Simulation summary

Within ωB97M-V//r2SCAN+rVV10 with a CCSD(T) cluster correction, the reaction O-H* + Si2Cl6 → O-Si(SiCl3)Cl2* + HCl (first ligand exchange; SiCl3 = trichlorosilyl) on amorphous SiO2 with 4.1×10¹⁴ OH/cm² (surface cell area 1.45 nm²) (remark: r2SCAN+rVV10 missed its lab check on barriers; one patch of a glass that a learned potential made) is found to have a transition-state energy relative to the adsorbed state of 0.95 eV, a relative energy of the transition state (zero = separated reactants) of 0.13 eV, a reverse activation energy from the adsorbed products of 1.14 eV and a maximum uphill energy along the full pathway through desorption, from any state to any later one of 0.95 eV.
The etch step (*Ge)SiF3 + *Ge-F → *Ge + *Ge + SiF4(g) (SiF4 leaving, with a neighbour's F; once the site has reacted with 2 F2; Ge in place of three of the site's Si neighbours) on (2×1) Si(100) with F on every dimer atom, one each (surface unit cell of 1.18 nm²) was studied in rev-vdW-DF2//r2SCAN+rVV10 (remark: r2SCAN+rVV10 missed its lab check on barriers), where its E_act equals 0.50 eV and its reverse activation energy from the adsorbed products equals 1.25 eV.